DFT results

InGaZnO₄ in the amorphous phase, Ga atom (bonded to 4 O; 3.34 Å from the defect) at interstitial H (charge -1; as H on metal; nearest metals In at 1.9 Å, In at 2.0 Å, Ga at 3.2 Å, Ga at 3.3 Å and Ga at 3.4 Å) by r2SCAN (remark: such values missed their lab check; a learned potential made the glass; usually not the lowest form at this charge; includes a lasting rearrangement of the glass) → ⁷¹Ga quadrupolar coupling constant C_Q 20.2 MHz, electric field gradient asymmetry parameter 0.86